Q: What does DFT (r2SCAN) give for Al1 Co2 Cu1 Ga1 Ti1 in Amm2?
A: The D(E) averaged from about 0.4 eV below to about 0.4 eV above EF is 0.564 states/eV per atom and the relative energy vs. the Pmm2 ordering with 50% heteroatomic pairs is 3.984 meV atom⁻¹.